DFT results

Crystal, Method, Remark, "Log10 of the backward rate constant in s⁻¹ (300 °C, per site at unit coverages)"
decomposition of surface-bound SiI2OH to surface-bound SiI2 and OH on silicon-terminated tetragonal WSi2(112), harmonic transition-state theory on optB88-vdW//rev-vdW-DF2, "the same calculation in rev-vdW-DF2 missed its lab check on barriers; a pose with a barely broken bond is lower; no saddle, as the path falls straight to the products", 9.8
N(CH3)2* + N2H4* -> HN(CH3)2* + NH2NH* on N/Ti-terminated TiN (100), harmonic transition-state theory on RPBE//rev-vdW-DF2, a lower minimum than the products' lies just after the saddle, 11.2